[r²SCAN] α-quartz SiO2 (P3221), Te on O's site, charge 0, atom: Si with 3 O at 1.61 to 1.62 Å and 1 Te at 2.40 Å, 2.4 Å from the defect: Bader charge of Si (ground state) = 2.90 e, change in the Bader charge of Si (from the perfect crystal) = -0.33 e
[r²SCAN] 3C-SiC (F-43m) with Te on 6.25% of the C sites (3.0×10²¹ cm⁻³), periodic array of neutral dopants, at the undoped r2SCAN lattice (remark: not checked against measurements): change from spin-orbit coupling in the Fermi level's depth in the band (undoped host with as many electrons in rigid bands) = 0.000 eV
[rev-vdW-DF2//r2SCAN+rVV10] Si(001) 2x1 (rest of the surface covered with H), reaction SnH3* + H* → SnH2* + H2(g) (elimination from an adsorbed fragment; the group's H leaves with the other site's H) at the two atoms of one dimer (Ge-SnH3 and Ge-H), slab area 2.36 nm² per cell (remark: not checked against measurements): reaction energy (to the separated products, at the best site found) = 0.73 eV
[r2SCAN+rVV10 on r2SCAN geometries] clean W(100), one impact of a neutral 15 eV He atom, incident along the normal, on a line that passes 0.70 Å from W at the top and 1.57 Å from W 1.5 Å below the top, slab at 0 K, at the moment of the greatest force on the projectile (remark: not checked against measurements; one trajectory, not a mean): potential energy (relative to the slab at rest and the projectile far away) = 10.03 eV
[r²SCAN] amorphous form of InGaZnO₄, Zn atom (bonded to 4 O; 2.85 Å from the defect) at an O vacancy holding two H (charge +2; as one H on metal and a hydroxyl; the missing O was bonded to 3 In and 1 Zn; nearest metals In at 1.8 Å, Zn at 2.0 Å, In at 2.4 Å, In at 2.6 Å and Ga at 3.5 Å) (remark: such values missed their lab check; a learned potential made the glass; includes a lasting rearrangement of the glass; the sign means little, as η is near 1): quadrupole coupling C_Q of ⁶⁷Zn = -8.9 MHz, field-gradient asymmetry η = 0.93
[r²SCAN] Ir (Fm3̄m), pair of substitutional aluminum (replacing iridium) and interstitial hydrogen atoms, cell with 108 lattice sites, defect–defect distance 4.30 Å, 1 bridging host atom, H 6-fold coordinated to Ir: shortest H-Ir distance = 1.95 Å
[DD-PBE0 on r2SCAN geometries] single interstitial Sn atom in a-Al₂O₃, net charge +4, Fermi energy at midgap, cell average over ground-state sites (remark: not checked against measurements; a learned potential made the glass): solution energy (against a free Sn atom) = -0.46 eV
[RPBE//r2SCAN+rVV10] bare C54-phase TiSi₂(001), reaction HfCp2Me2 → Hf(C5H5)2Me* + Me* (with further changes of bonds; HfCp2Me2 = bis(cyclopentadienyl)dimethylhafnium), simulation cell cross-section 1.57 nm² (remark: r2SCAN+rVV10 missed its lab check on barriers; a lower path may exist; a lower, reacted state exists; the slab has a lower form): activation barrier (from the adsorbed state) = 1.03 eV
[HSE06] an O vacancy with added NH near the interface of amorphous SiO2 on amorphous InGaZnO4, 1.3 Å into the amorphous InGaZnO4 from interface 1 (remark: one site in one model; this method missed its lab check): isotropic N-14 hyperfine coupling of the atom with the most spin (charge state +1) = 34.8 MHz
[r2SCAN-D4//PBE0-D3(BJ)] gas-phase reaction BMe2(OEt) → BMe2 + OEt (remark: not checked against measurements): bond dissociation enthalpy at 298 K = 531.9 kJ/mol
[harmonic transition-state theory on RPBE//rev-vdW-DF2] elementary step MoOCl₄* → MoOCl₃* + Cl* on the Si termination of tetragonal MoSi₂(112) at 19.4 nm⁻² Mo precoverage, cell cross-section 1.24 nm^2 (remark: the surface itself rearranges; the layer rearranges into a lower form than its reference; an adsorbed state may be short-lived; it may split as it lands; the saddle has no imaginary mode on a rigid slab; an earlier saddle may be higher; may be too fast, as any rise to the separated fragments isn't counted): log10 of the forward rate constant in s⁻¹ (200 °C) = 13.0, log10 of the forward rate constant in s⁻¹ (300 °C) = 13.1, log10 of the forward rate constant in s⁻¹ (400 °C) = 13.1
[PBE0-D3(BJ)//ωB97X-D3(BJ)] gas-phase abstraction Ru(EtCp)(dmpd) + CH3 → Ru(cyclo[C(CHCH3)CHCHCHCH])(dmpd) + CH4, dmpd: 2,4-dimethylpentadienyl (remark: the same calculation in ωB97M-V missed its lab check on activation energies): activation enthalpy at 298 K (from separated reactants, doublet path) = 23.4 kJ/mol
[r2SCAN+rVV10] m-HfO₂(1̄11)-supported Ru_5 cluster (bare support), energetically preferred 3D or upright adsorption geometry: shortest Ru-Ru distance within the cluster = 2.26 Å, shortest distance to a surface O atom = 2.01 Å, net Bader charge on the cluster = 0.29 e, net Hirshfeld spin moment on the cluster = 3.9 μB, adhesion energy against the free cluster frozen in this shape (positive if bound) = 7.19 eV
[LAK on r2SCAN geometries] non-crystalline In–Ga–Zn oxide with [In]:[Ga]:[Zn] = 2:1:2, In atom (neighbours O at 2.07, 2.08, 2.14, 2.27 and 2.29 Å; nearest metal Ga at 3.00 Å; 5.42 Å from the defect) at an O vacancy (charge +1; the missing O was bonded to 2 In, 1 Ga and 1 Zn; nearest metals Ga at 1.8 Å, Zn at 1.9 Å, In at 2.7 Å, In at 2.8 Å and Zn at 3.3 Å) (remark: a learned potential made the glass; this form is never the stable one in HSE06): net s spin on the atom (in its PAW sphere) = 0.001 electrons, net p spin on the atom (in its PAW sphere) = 0.000 electrons, net d spin on the atom (in its PAW sphere) = 0.000 electrons
[ωB97M-V/SMD//B3LYP-D4] the aqueous cleavage of the Si-N bond of Si(OSiH3)3-NHSiH3 (a cluster model of silicon oxynitride) by HF, 3 further explicit waters, etchant at 1 mol/L, associative path (remark: this method missed its lab check; ωB97M-V's Si-N barriers are far below those from measured etch rates): gas-phase electronic part of the Gibbs energy barrier at 25 °C = -6.9 kJ/mol, continuum solvation part of the Gibbs energy barrier at 25 °C = -5.1 kJ/mol, zero-point part of the Gibbs energy barrier at 25 °C = 9.3 kJ/mol, thermal enthalpy part of the Gibbs energy barrier at 25 °C = -4.5 kJ/mol, entropic (-TΔS) part of the Gibbs energy barrier at 25 °C = 65.1 kJ/mol
[transition-state theory with Eckart tunneling on r2SCAN-D4//ωB97X-D3(BJ)] H + SiH₃Cl → HCl + SiH₃ (abstraction, gas phase) (remark: a lower saddle may exist): log10 of the rate constant in cm³ molecule⁻¹ s⁻¹ (100 °C, high-pressure limit) = -17.6, log10 of the rate constant in cm³ molecule⁻¹ s⁻¹ (200 °C, high-pressure limit) = -16.1, log10 of the rate constant in cm³ molecule⁻¹ s⁻¹ (300 °C, high-pressure limit) = -15.0, log10 of the rate constant in cm³ molecule⁻¹ s⁻¹ (400 °C, high-pressure limit) = -14.3